First-principles data

TPSSh predicts that zinc-blende SiGe (-1.2% isotropic strain within the (110) plane) has a volume of 20.6 Å³ per atom.
r2SCAN-L gives VAl [Pmma] a volume of 14.1 Å³ per atom.
r2SCAN+SOC gives Y2ZrIr3 [P-3m1] a volume of 19.3 Å³ per atom.
PET-OMAD-S (machine-learned potential) predicts that InGaN2 [P3m1] (ε_[0001] = -3%, uniaxial) has a volume of 13.3 Å³ per atom.